Simulation summary

Compound  Symmetry  Case  Method  Remark  E_core (r_c = b) [eV/Å]
cubic gold  Fm-3m  1/2⟨110⟩ pure edge dislocation, dislocation with b = 1/2⟨110⟩ lying along ⟨112⟩ in the (111) slip plane, periodic dipole model, 26 Å between cores  DFT (PBEsol)  not checked against measurements; the shear moduli aren't converged; includes a splitting whose width the cell sets  0.059